Calculated properties

crystal & symmetry & system & theory & remark & result \\
\hline
neutral Li atom interacting with a neutral Sr atom in vacuum & - & lowest electronic state found, head-on collision, by centre-of-mass energy & scalar-relativistic PBE0 & not checked against measurements & turning-point distance for a collision energy of 1 eV 2.370 Å; turning-point distance for a collision energy of 3 eV 1.857 Å; turning-point distance for a collision energy of 10 eV 1.377 Å; turning-point distance for a collision energy of 30 eV 1.053 Å; turning-point distance for a collision energy of 100 eV 0.729 Å; turning-point distance for a collision energy of 300 eV 0.499 Å \\
one Li atom on a perfect, vacancy-free 1T-HfS2 ML sheet (freestanding) & - & - & r2SCAN+rVV10 & not checked against measurements; may not be converged & out-of-plane migration barrier through the layer from the landing site 3.99 eV \\
gaseous WOCl4(OMe2)⁻ & - & doublet, anion of: tetrachloro(dimethyl ether)oxotungsten & ωB97X-D3(BJ) & - & max. bond angle Cl-W-O 100 °; θ(O–W–O) 179 ° \\
Cl-modified Cu(111) (4.6 Cl nm⁻² added to the bare surface) & - & recoil ejection of CuCl from the surface, kick along the outward normal to the group CuCl as a whole with ligands that it shared with its neighbours, which has 9 Cu-Cu and 2 Cl-Cu bonds to the surface and whose Cu lies 1.82 Å below the highest atom, 0.66 nm² cell at 0 K, one trajectory after a recoil of 5.135 eV & r2SCAN molecular dynamics & - & largest slab-atom displacement at the moment the ejected CuCl comes clear 0.19 Å \\
Ir & Fm-3m & isolated 0.89 nm thick (111) slab, 4 atomic layers, 300 K, current along [1-21] & r²SCAN & not checked against measurements & Sharvin conductance per unit width with EF shifted by -0.2 eV 20.2 G₀/nm; Sharvin conductance per unit width with EF shifted by -0.1 eV 19.6 G₀/nm; Sharvin conductance per unit width with EF shifted by +0.1 eV 18.3 G₀/nm; Sharvin conductance per unit width with EF shifted by +0.2 eV 18.5 G₀/nm \\
amorphous SiO2 dried to 1.4 free OH per nm², with strained Si atoms exposed & - & reaction Mo(CO)6 → Mo(CO)5* + CO, 1.45 nm² cell & r2SCAN+rVV10 & one patch of a glass that a learned potential made; the slab has a lower form & product-state length of the newly formed Mo–O bond 2.41 Å \\
a single Ru adatom on bare GaN(10-10) & - & - & transition-state theory on HSE06//r2SCAN+rVV10 with r2SCAN+rVV10's prefactor & the same calculation in r2SCAN+rVV10 missed its lab check on barriers; only a scale, as the barrier is under 3 kT & adatom hop rate per path along the easy diffusion direction at 100 °C 1.1e+11 s⁻¹; adatom hop rate per path along the easy diffusion direction at 250 °C 2.4e+11 s⁻¹; adatom hop rate per path along the easy diffusion direction at 400 °C 3.7e+11 s⁻¹ \\
the reaction Ru(tmm)(CO)2* → Ru(CO)2* + tmm* on Ru(0001) precovered with 9.8 O per nm² & - & 1.02 nm² cell, tmm: trimethylenemethane & r2SCAN+rVV10//rev-vdW-DF2 & this method puts whole depositions too far uphill & reaction energy relative to isolated adsorbed species, without coadsorbate interactions -0.77 eV \\
polar orthorhombic (Pca21) HfO2 with Gd on 6.25% of the cation sites and compensating vacancies on 1.56% of the O sites & - & stress-free, one quasi-random Hf30Gd2O63 cell, uniform polarization reversal with oxygen crossing the cation planes, through Pbcm & LDA & the same calculation in r2SCAN+rVV10 missed its lab check; real films switch at far lower fields & ideal coercive field from the steepest point of the switching energy profile, forward 18.9 MV/cm; intrinsic coercive field from the maximum slope of the switching path, backward 18.7 MV/cm \\
amorphous mixed oxide of indium, gallium and zinc in the atomic proportions 4:2:3 & - & In atom (with a share of the trapped electrons; neighbours O at 2.13, 2.13 and 2.26 Å; nearest metal In at 2.81 Å; 1.49 Å from the defect) at an O vacancy (charge 0; the missing O was bonded to 3 In; nearest metals In at 1.5 Å, In at 2.1 Å, In at 2.5 Å, Zn at 2.8 Å and Zn at 3.3 Å) & LAK on r2SCAN geometries & such values missed their lab check, which had only other elements; a learned potential made the glass & ¹¹⁵In quadrupole coupling C_Q (eQV_zz/h) 273 MHz; EFG asymmetry parameter η 0.35 \\
Si2N2O & Cmc21 & Sn on Si's site, in its lowest form at each charge & HSE06 & a doubtful state; not checked against measurements & E(0/−2) - E_VBM 4.76 eV; pressure derivative of the (0/-2) level position above the valence-band maximum 18 meV/GPa; d(EC − ET)/dp, 0/-2 level 40 meV/GPa \\
LaPtGa & Pnma & r2SCAN structure, axes b < a < c & PBEsol + Boltzmann transport with a constant relaxation time & the same calculation in r2SCAN missed its lab check on Hall coefficients for a constant mean free path; the mean Hall coefficient's sign depends on the scattering that is assumed & ordinary RH (B ∥ a, B → 0, 295 K) 2.59 ×10⁻¹⁰ m³/C; ordinary low-field Hall coefficient RH for B ∥ b at 295 K (negative for electrons) -1.55 ×10⁻¹⁰ m³/C; RH (ordinary, B → 0, B ∥ c, T = 295 K, negative if electron-like) 3.60 ×10⁻¹⁰ m³/C; 295 K ordinary Hall coeff. (low field, avg. over directions, − for electrons, + for holes) 1.55 ×10⁻¹⁰ m³/C \\
gaseous SnOI2 & - & name: diiodooxotin & ωB97M-V//ωB97X-D3(BJ) & not checked against measurements & IP_vert 9.39 eV; ionization energy (adiabatic) 8.98 eV; adiabatic electron affinity (AEA) 3.04 eV \\
lanthanum- and scandium-doped Pca2_1 HfO2 with the two dopants on 3.12% and 3.12% of the cation sites respectively and 1.56% of the O sites vacant for charge compensation & - & stress-free, one quasi-random Hf30LaScO63 cell, single domain, axis 1 the long one and 3 along the polarization as counted from fluorite & r2SCAN+rVV10 & not checked against measurements & 33 component of the piezoelectric stress tensor e -1.43 C m⁻²; 31 component of the piezoelectric stress tensor e -1.47 C m⁻²; 32 component of the piezoelectric stress tensor e -1.59 C m⁻²; 15 component of the piezoelectric stress tensor e -0.23 C m⁻²; 24 component of the piezoelectric stress tensor e 0.56 C m⁻² \\
reaction EtCpH* → (EtCp)* + H* on Al/Co-terminated CoAl(110) & - & EtCpH: 1-ethylcyclopentadiene & optB88-vdW//rev-vdW-DF2 & the same calculation in rev-vdW-DF2 missed its lab check & ETS − EIS, with the adsorbed reactant as initial state 0.59 eV; ETS relative to the gas-phase reactant -1.24 eV \\
threefold-coordinated Si atom with one dangling bond and three N neighbours, near the interface between Si3N4 and the polar faces of GaN & - & 1.0 Å into the amorphous Si3N4 from interface 2, the N face, (000-1), of GaN against Si3N4, total charge 0, reaction: Si• + H2 → Si-H + H & HISS & one path at one site in one model; not checked against measurements & forward energy barrier 0.57 eV \\